a substrate-free ZrO2 film 3 cation layers thick, cut parallel to the (111) plane of the non-polar Pbcn crystal (indexed on a 5.0 × 5.6 × 5.2 Å cell, bare) was studied in r2SCAN+rVV10 (remark: not checked against measurements; the Pbcn crystal isn't quite a minimum; it may have no barrier to the lower form; only metastable), where its average bond length d_avg in cation layer 1 counted from the side where the vacuum level is higher equals 2.060 Å, its average bond length d_avg in cation layer 2 counted from the side where the vacuum level is higher equals 2.102 Å and its average bond length d_avg in cation layer 3 counted from the side where the vacuum level is higher equals 2.086 Å.
Within r2SCAN+rVV10//rev-vdW-DF2, the reaction Me-amd* → CH3NC(CH3)NCH2* + H* on Al-terminated NiAl(100) (Me-amd: N,N'-dimethylacetamidinate) (remark: the same calculation in rev-vdW-DF2 missed its lab check) is found to have an activation energy from the adsorbed reactant of 0.67 eV.
An O atom (neighbours Ga at 1.82 Å (which has 4 O), Ga at 2.00 Å (4 O), In at 2.16 Å (6 O), In at 2.31 Å (6 O); 2.33 Å from the defect) at an O vacancy holding one H (charge +1; as H on metal; the missing O was bonded to 1 In and 2 Ga; nearest metals Ga at 1.9 Å, In at 2.2 Å, Ga at 2.4 Å, Ga at 2.9 Å and Ga at 3.5 Å) in amorphous indium gallium oxide with an atomic In:Ga ratio of 1:1 was studied in r²SCAN (remark: such values missed their lab check; a learned potential made the glass), where its C_Q (e²qQ/h) of ¹⁷O equals -3.44 MHz and its electric-field-gradient (EFG) asymmetry η equals 0.16.
Ga on Al's site next to Hf on Al's site in alpha-Al2O3 (space group R-3c) (charge 0, spin 1/2, about C3 symmetry, nucleus: O with 2 Al at 1.80 Å and 1 Hf at 2.04 Å, 2.42 Å from the atom with the most spin, mean of 3 alike) was studied in HSE06 (remark: this charge is never the stable one), where its ¹⁷O A-tensor eigenvalue of smallest magnitude equals -40.9 MHz, its oxygen-17 hyperfine interaction tensor eigenvalue with the middle absolute value equals -41.3 MHz, its ¹⁷O HFC principal value Aii (greatest in magnitude) equals -85.9 MHz and its core contribution to the ¹⁷O Fermi contact term equals 11.4 MHz.
the reaction Si3H8* → SiH3SiH2* + SiH3* on Si-terminated tetragonal WSi2(112) precovered with 14.5 F per nm² (1.24 nm² cell) was studied in rev-vdW-DF2 (remark: this method missed its lab check on clean surfaces' barriers; the surface itself rearranges; the layer rearranges into a lower form than its reference; the layer has a lower arrangement that the search missed; counts from the reactant's rearranged layer; may include a further rebuilding of the surface; a lower path may have been missed; only an estimate, as no saddle converged), where its activation energy from the adsorbed reactant equals 2.46 eV.
Within PBEsol ΔSCF on r2SCAN+rVV10 geometries, a surface Ru atom (bonded to 3 H and 9 Ru, and to In of the adsorbate; 0.1 Å above the adsorbate-free surface's top heavy atom) beside intact adsorbed InCl3 on Ru(0001) slab with H adatoms in threefold fcc sites at full monolayer coverage (coverage 0.99 per nm²) (remark: its lab check passed, but had no case like this) is found to have an EB(Ru 3d5/2) (EF = 0, calibrated to one experimental line) of 279.74 eV and a Ru 3d5/2 binding energy shift relative to the substrate peak of -0.26 eV.
the reaction COOH* → CO2* + H* on Al/Cu-terminated θ-CuAl2(101) was studied in rev-vdW-DF2, where its breaking O-H bond distance at the TS equals 1.45 Å, its transition-state imaginary-mode wavenumber with immobile slab atoms, sign dropped equals 1237 cm⁻¹, its net Bader charge on the adsorbate in the activated complex equals -1.33 e and its zero-point energy correction to the forward activation energy equals -0.21 eV.
AlI3(ads) → AlI2(ads) + I(ads) on Al-terminated Al3Ti(110), CH3CH(CH3)O-precovered at 3.6 nm⁻² (1.4 nm² cell) was studied in r2SCAN+rVV10//rev-vdW-DF2 (remark: the same calculation in rev-vdW-DF2 missed its lab check on clean surfaces' barriers; the saddle has no imaginary mode on a rigid slab; the layer rearranges into a higher form than its reference, and a lower one may exist; any barrier to entering the layer is left out; the top lies below the separated reactants or products), where its energy of the activated complex relative to the reactant in the gas phase equals -1.23 eV.
A hydrogen–zinc defect pair (H(i)–Zn(Ga)) in zinc-blende GaSb (space group No. 216) (in its lowest form at each charge) was studied in HSE06 (remark: not checked against measurements), where its formation energy relative to the unstrained crystal at -1.5% hydrostatic volume strain, defect charge 0 equals 60 meV, its formation energy relative to the unstrained crystal at +1.5% hydrostatic volume strain, defect charge 0 equals -59 meV, its formation energy shift for q = 0 under +2% in-plane biaxial strain on (001), energetically preferred orientation equals -99 meV, its change in defect formation energy at -1% strain under uniaxial stress along [110] for charge state 0, most favorable orientation equals 18 meV and its change in defect formation energy at +1% strain under uniaxial stress along [110] for charge state 0, most favorable orientation equals -29 meV.
Within r2SCAN+rVV10, a-Y2O3/a-SiO2 interface with a nearby oxygen vacancy (0.7 Å into the amorphous Y2O3 from interface 1, total charge 0, reaction: the O vacancy + H2 → 2 H on its cations) (remark: one path at one site in one model; the H2 is bound to the site; not checked against measurements) is found to have a transition-state energy, ETS, with the bare neutral site and H2 in the gas phase as the energy zero of 0.72 eV and a final-state energy relative to the isolated neutral site and gas-phase H2 of -0.50 eV.
An O atom (bonded to 2 In and 1 Ga; 2.94 Å from the defect) at an O vacancy (charge 0; the missing O was bonded to 1 In and 2 Ga; nearest metals In at 1.6 Å, Ga at 1.7 Å, Ga at 2.4 Å, Ga at 3.2 Å and Ga at 3.7 Å) in amorphous indium gallium oxide with an atomic In:Ga ratio of 1:2 was studied in r²SCAN (remark: such values missed their lab check; a learned potential made the glass), where its C_Q (e²qQ/h) of ¹⁷O equals 5.69 MHz and its electric-field-gradient (EFG) asymmetry η equals 0.19.
Within r²SCAN, an O atom (bonded to 3 Ga; 2.94 Å from the defect) at interstitial H (charge +1; as a hydroxyl; nearest metals Ga at 2.4 Å, Ga at 2.5 Å, Ga at 3.0 Å, Ga at 3.1 Å and Ga at 3.2 Å) in a-Ga2O3 (remark: such values missed their lab check; a learned potential made the glass) is found to have a C_Q (e²qQ/h) of ¹⁷O of 5.63 MHz and an electric-field-gradient (EFG) asymmetry η of 0.16.